Simulation summary

Within rVV10, a neutral W-site vacancy (next to 6 Se) in W<sub>3</sub>Se<sub>2</sub>Te<sub>4</sub> in P-6m2 (36-atom host supercell) (remark: doubtful: the moment doesn't fit the electron count, so bands are partly filled on this k-mesh) is found to have a net μ<sub>spin</sub> per cell of 1.236 μ_B and a largest local magnetic moment (spin contribution) of 0.223 μ_B. Within BLYP, an I-for-S substitution in β-CuCNS in P6<sub>3</sub>mc (substitution level 1/8) is found to have a net μ<sub>spin</sub> per cell of 1.001 μ_B and a largest local magnetic moment (spin contribution) of 0.375 μ_B. Within GGA-PBEsol, a neutral Cd-site vacancy in K<sub>4</sub>CdBi<sub>2</sub> in R-3m (28-atom host supercell) (remark: doubtful) is found to have a net μ<sub>spin</sub> per cell of 0.229 μ_B and a largest local magnetic moment (spin contribution) of 0.049 μ_B. Within HSE06 hybrid DFT, a N-for-Ge substitution (site 1 of 3) in Sn<sub>5</sub>Ge<sub>3</sub>Si<sub>4</sub> in P3m1 (substitution level 1/9) (remark: doubtful) is found to have a net μ<sub>spin</sub> per cell of 0.500 μ_B and a largest local magnetic moment (spin contribution) of 0.035 μ_B. Within v2-sregTM, a neutral Mg-site vacancy (next to 2 Ga and 10 Mg) in Mg<sub>14</sub>CrGa in P-6m2 (32-atom host supercell) (remark: doubtful) is found to have a net μ<sub>spin</sub> per cell of 7.791 μ_B. The neutral As vacancy (VAs) (site 1 of 6) in Al4As6GaIn in Cm, #8 (36-atom host supercell) was studied in r2SCAN+D3(BJ)-ATM, where its net μ<sub>spin</sub> per cell equals 1 μ_B and its largest local magnetic moment (spin contribution) equals 0.183 μ_B. Within GAM, a H-for-O substitution (site 1 of 3) in uranium trioxide (UO<sub>3</sub>) in P2<sub>1</sub>2<sub>1</sub>2<sub>1</sub> (substitution level 1/24) is found to have a net μ<sub>spin</sub> per cell of 1 μ_B and a largest local magnetic moment (spin contribution) of 0.595 μ_B. Within GAM, As substituting for Se in BeAg2GeSe4 in I-4 (1 in 16) is found to have a net μ<sub>spin</sub> per cell of 1 μ_B and a largest local magnetic moment (spin contribution) of 0.238 μ_B. Within SCAN, a Re-for-Se substitution in beta-indium monoselenide in P6<sub>3</sub>/mmc (25% Re-doped) (remark: doubtful) is found to have a net μ<sub>spin</sub> per cell of 0.446 μ_B and a largest local magnetic moment (spin contribution) of 0.118 μ_B. A Mn-for-Cd substitution (next to 4 Se) in MgCd<sub>4</sub>S<sub>3</sub>Se<sub>2</sub> in Cm (substitution level 1/12) was studied in r2SCAN meta-GGA, where its net μ<sub>spin</sub> per cell equals 5 μ_B and its largest local magnetic moment (spin contribution) equals 4.411 μ_B. An In-for-Sn substitution in SrSnF<sub>6</sub> in Fm-3m (substitution level 1/4) was studied in GGA-PBEsol, where its net μ<sub>spin</sub> per cell equals 1 μ_B and its largest local magnetic moment (spin contribution) equals 0.135 μ_B. Within HSE12s, a Pb-for-Cu substitution in stannite-type copper cobalt tin selenide (substitution level 1/8) (remark: doubtful) is found to have a net μ<sub>spin</sub> per cell of 0.000 μ_B and a largest local magnetic moment (spin contribution) of 2.633 μ_B. Within r2SCAN meta-GGA, an Al-for-Zn substitution (next to 4 Ir and 4 Zn) in TaIrZn<sub>2</sub> in F-43m (substitution level 1/16) (remark: doubtful: the moment doesn't fit the electron count, so bands are partly filled on this k-mesh) is found to have a net μ<sub>spin</sub> per cell of 0.778 μ_B and a largest local magnetic moment (spin contribution) of 0.074 μ_B. Within optB88-vdW, a Pt-for-B substitution in cubic boron phosphide (substitution level 1/27) (remark: doubtful) is found to have a net μ<sub>spin</sub> per cell of 0.000 μ_B and a largest local magnetic moment (spin contribution) of 0.000 μ_B. Cd substituting for Sn in CaSnO3 in R-3 (1 in 6) was studied in r2SCAN+rVV10, where its net μ<sub>spin</sub> per cell equals 2 μ_B and its largest local magnetic moment (spin contribution) equals 0.286 μ_B. Within GGA-PBEsol, a Pt-for-Al substitution in delafossite copper aluminum oxide in R-3m (substitution level 1/16) is found to have a net μ<sub>spin</sub> per cell of 1 μ_B and a largest local magnetic moment (spin contribution) of 0.510 μ_B. Within rVV10, a Bi-for-Mg substitution in magnesium telluride (MgTe) in R-3m (substitution level 1/14) is found to have a net μ<sub>spin</sub> per cell of 1 μ_B and a largest local magnetic moment (spin contribution) of 0.356 μ_B. Within PBEsol+D3(BJ), neutral Al on the Sb site (site 2 of 2) in ordered AlP<sub>0.4</sub>Sb<sub>0.6</sub> in I-4m2 (50-atom host supercell) is found to have a net μ<sub>spin</sub> per cell of 1.993 μ_B and a largest local magnetic moment (spin contribution) of 0.515 μ_B. Within GGA-PBEsol, a neutral C interstitial defect in Fe<sub>3</sub>GaSi<sub>2</sub> in P6/mmm (36-atom host supercell) (remark: doubtful) is found to have a net μ<sub>spin</sub> per cell of 21.64 μ_B. Within HSE06 hybrid DFT, a Te-for-P substitution (next to 3 Cu and 6 Mn) in La<sub>2</sub>Cu<sub>9</sub>Mn<sub>3</sub>P<sub>7</sub> in P-6 (substitution level 1/14) (remark: not the ground state) is found to have a net μ<sub>spin</sub> per cell of 28.9 μ_B and a largest local magnetic moment (spin contribution) of 4.329 μ_B. Within r2SCAN+rVV10, a Bi-for-Te substitution (site 2 of 4) in TiMo<sub>2</sub>Se<sub>2</sub>Te<sub>4</sub> in P3m1 (substitution level 1/16) (remark: doubtful: the moment doesn't fit the electron count, so bands are partly filled on this k-mesh) is found to have a net μ<sub>spin</sub> per cell of 1.132 μ_B and a largest local magnetic moment (spin contribution) of 0.163 μ_B. Within GGA-PBEsol, a Cd-for-vanadium substitution in MgVO<sub>3</sub> in Cmcm (substitution level 1/8) is found to have a net μ<sub>spin</sub> per cell of 5 μ_B and a largest local magnetic moment (spin contribution) of 0.732 μ_B. Within AM05, a Cl-for-Se substitution (site 2 of 4) in KAsSe<sub>2</sub> in Cc (substitution level 1/16) is found to have a net μ<sub>spin</sub> per cell of 1 μ_B and a largest local magnetic moment (spin contribution) of 0.365 μ_B. A Fe-for-Mn substitution in Mg<sub>5</sub>MnS<sub>6</sub> in C2/m (substitution level 1/4) was studied in vdW-DF-cx, where its net μ<sub>spin</sub> per cell equals 19 μ_B and its largest local magnetic moment (spin contribution) equals 4.371 μ_B. Within r2SCAN+rVV10, neutral Pd on the Br site in K<sub>5</sub>PdO<sub>2</sub>Br in P4/mmm (36-atom host supercell) is found to have a net μ<sub>spin</sub> per cell of 1 μ_B and a largest local magnetic moment (spin contribution) of 0.119 μ_B. Ga substituting for Cu in orthorhombic CuGeO3 in Pmma (1 in 6) was studied in r2SCAN+rVV10 (remark: not the ground state; doubtful: two programs disagree under rVV10), where its net μ<sub>spin</sub> per cell equals 4.001 μ_B and its largest local magnetic moment (spin contribution) equals 0.639 μ_B. Zr substituting for Cu in CuBS2 in I-42d (1 in 10) was studied in r2SCAN meta-GGA (remark: doubtful: the moment doesn't fit the electron count, so bands are partly filled on this k-mesh), where its net μ<sub>spin</sub> per cell equals 2.628 μ_B and its largest local magnetic moment (spin contribution) equals 0.970 μ_B. Nb substituting for Ba in Ba2BiTaO6 in R-3 (1 in 6) was studied in GGA-PBEsol (remark: doubtful), where its net μ<sub>spin</sub> per cell equals 0.116 μ_B and its largest local magnetic moment (spin contribution) equals 0.022 μ_B. Within GGA-PBEsol, neutral Cu on the Sb site in EuCuSb in P6<sub>3</sub>/mmc (24-atom host supercell) is found to have a net μ<sub>spin</sub> per cell of 56 μ_B and a largest local magnetic moment (spin contribution) of 6.830 μ_B. A Si-for-As substitution (site 3 of 6) in In<sub>2</sub>Al<sub>5</sub>As<sub>6</sub>Sb in R3m (16.7% Si-doped) was studied in BLYP (remark: doubtful), where its net μ<sub>spin</sub> per cell equals 0.100 μ_B and its largest local magnetic moment (spin contribution) equals 0.059 μ_B. Within N12, a neutral H-site vacancy in lithium hydroxide (LiOH) in P4/nmm (24-atom host supercell) is found to have a net μ<sub>spin</sub> per cell of 1 μ_B and a largest local magnetic moment (spin contribution) of 0.730 μ_B. A neutral Mn-site vacancy in ScMnAsO in P4/nmm (32-atom host supercell) was studied in HSE06 hybrid DFT (remark: doubtful), where its net μ<sub>spin</sub> per cell equals 31.2 μ_B.